{"formula": "a-BeHfO3/GaN", "xc": "DFT-r2SCAN", "remark": "a learned potential made the glass", "insulator density [g/cm³]": 7.036, "insulator's optical permittivity": 3.651}
{"formula": "Al0.9375In0.0625Sb–GaSb heterointerface on a (001) GaSb substrate", "xc": "HSE06 + SOC", "electron barrier from the first layer into the second [eV]": -0.424, "hole barrier from the first layer into the second [eV]": -0.389, "calculated first layer's gap [eV]": 1.402, "calculated second layer's gap [eV]": 0.589}
{"formula": "Zn2PN3(100) with a SrSi6N8(010) overlayer", "xc": "r²SCAN+rVV10", "work of separation [J/m²]": 1.21, "shortest distance across [Å]": 1.85, "interface dipole [eV]": 0.66}
{"formula": "CdTe–Al0.0625In0.9375Sb heterointerface on a (110) InSb substrate", "xc": "HSE06 + SOC", "remark": "this method failed a lab check: barrier for electrons", "electron barrier from the first layer into the second [eV]": -0.419}
{"formula": "crystalline TaZr/a-HfO2 interface, interfacial oxygen 7 nm⁻²", "xc": "DFT-r2SCAN", "remark": "a learned potential made the glass; this method failed its lab check", "effective work function [eV]": 3.538}
{"formula": "crystalline HfNb/a-ZrO2 interface", "xc": "DFT-r2SCAN", "remark": "a learned potential made the glass; this method failed its lab check", "effective work function [eV]": 3.561}
{"formula": "BeS(110) on tetragonal GeO2(100)", "xc": "r²SCAN+rVV10 with HSE06 band edges", "valence offset (film less substrate) [eV]": 2.32, "conduction offset (film less substrate) [eV]": 2.65}
{"formula": "Sb2Se3(100) with a Ni3N(0001) overlayer", "xc": "r²SCAN+rVV10", "remark": "this method failed a lab check: work of separation", "work of separation [J/m²]": 2.10}
{"formula": "W0.5Mo0.5Te2/MoS2 heterobilayer", "xc": "HSE06 with r²SCAN's spin-orbit shift", "calculated lower sheet's gap [eV]": 2.074, "calculated upper sheet's gap [eV]": 1.286}
{"formula": "cubic HfO2(111) on SrF2(111)", "xc": "r²SCAN+rVV10 with HSE06 band edges", "valence offset (film less substrate) [eV]": 2.62, "conduction offset (film less substrate) [eV]": -1.02}
{"formula": "CaZn2As2(0001) with an Ag(110) overlayer", "xc": "r²SCAN+rVV10", "remark": "this method failed a lab check: work of separation", "work of separation [J/m²]": 1.27}
{"formula": "Al(111)/tetragonal zirconia-type HfO2(101)", "xc": "r²SCAN+rVV10", "spacing [Å]": 2.15}
{"formula": "K(110)/ε-TaN-type TaN(10−11)", "xc": "r²SCAN+rVV10", "work of separation [J/m²]": 1.02, "work of adhesion (at most twice the metal's surface energy) [J/m²]": 0.26, "contact angle [degrees]": 0, "spacing [Å]": 2.15}
{"formula": "Ta(110)/CoSi2(111)", "xc": "r²SCAN+rVV10", "remark": "this method failed its lab check", "work of separation [J/m²]": 4.43, "work of adhesion (at most twice the metal's surface energy) [J/m²]": 4.43, "contact angle [degrees]": 57}
{"formula": "I4/mcm TiSb2(110) on P-421m BaS3(001)", "xc": "r²SCAN+rVV10 with HSE06 band edges", "remark": "this method failed a lab check: a barrier's change between two metals on one substrate", "electron barrier [eV]": 1.01, "hole barrier [eV]": 1.45}
{"formula": "F-43m ZnS(110) on R3c LiTaO3(11-20)", "xc": "r²SCAN+rVV10", "work of separation [J/m²]": 1.19, "shortest distance across [Å]": 1.98}